Calculated properties

We ran r2SCAN on ScZr5Al6 (Immm) and found that its mean interband ε″ (800–2500 nm) is 29.